HSE06 ΔSCF on r²SCAN+rVV10 geometries predicts that an N atom (in C3H10N, which has no bond to the surface; bonded to 2 H and 2 C; donating 2 H bonds to O) of reacted HNEtMe (turned into C3H10N (with H from the slab, with no bond to the surface)) on α-quartz SiO2(0001) with a geminal silanol density of 9.7 nm⁻² (coverage 0.70 per nm²) (remark: not checked against measurements; other products may be lower) has a core-level N 1s binding-energy shift (relative to N bonded to H and 2 C in gaseous HNEtMe) of 2.11 eV. HSE06 ΔSCF on r²SCAN geometries gives a P_Si-O_i pair in β-trisilicon tetranitride (charge -1, atom: N with 1 P at 1.69 Å and 2 Si at 1.76 to 1.77 Å, 1.7 Å from the defect) (remark: such values missed their lab check) a core-level N 1s binding-energy shift (relative to the same site in the perfect crystal) of 0.09 eV and a core-level N 1s binding-energy shift (relative to the mean over N's sites in the perfect crystal) of 0.19 eV.